Rb3Tl2Cl3F2 (space group I4/mmm, #139) by HSE06 hybrid DFT => theoretical band gap 4.82 eV
barium magnesium beryllium fluoride BaMgBe2F8 (space group C2/m, #12) by HSE06 hybrid DFT => theoretical band gap 9.24 eV
Se2S (space group C2) by HSE06 hybrid DFT => theoretical band gap 2.04 eV
Na2SnGeP2 (space group P3m1, #156) by HSE06 hybrid DFT => theoretical band gap 1.03 eV